Simulation summary

TiCu3Zn4 (P4/mmm), Li substituting for Cu (site 3 of 3), 1 in 12
functional: r²SCAN
DOS within ~0.4 eV of E_F: 0.471 states/eV per atom

LiH3N3C3O3Cl (R3m), neutral H vacancy, 28-atom cell
functional: PBEsol+SOC
net spin magnetization integrated over the cell: 1 μ_B
maximum site-projected spin moment: 0.398 μ_B
largest orbital moment magnitude on any atom: 0.010 μ_B

Zr2TiRuN4 (P21/m), neutral Zr vacancy (site 2 of 2), 32-atom cell
functional: r²SCAN
average outward displacement of the defect's nearest neighbors: 0.075 Å
maximum change in position of a host atom: 0.230 Å

rhombohedral Sc₈Bi₃AsTe₄ (R3̄m, no. 166)
functional: r2SCAN+SOC
DOS within ~0.4 eV of E_F: 0.534 states/eV per atom

trigonal Cs₂ScCoBr₆ (P3̄m1, no. 164)
functional: r²SCAN
a-axis length: 7.716 Å
unit cell dimension c: 6.205 Å
mass density: 4.407 g/cm³
average distance from each atom to its closest neighbor: 2.889 Å
minimum interatomic distance: 2.647 Å

TiPtS3Te (P3m1)
functional: rev-vdW-DF2
DOS within ~0.4 eV of E_F: 0.522 states/eV per atom

L10 VIr (P4/mmm), Zn substituting for V, 1 in 16
functional: HSEsol
DOS within ~0.4 eV of E_F: 0.679 states/eV per atom

orthorhombic CrAlSe₃ (Cmc2₁, no. 36), 2D slab, N = 2 layers
functional: r2SCAN+rVV10
cleavage energy E_cl: 0.3 J/m²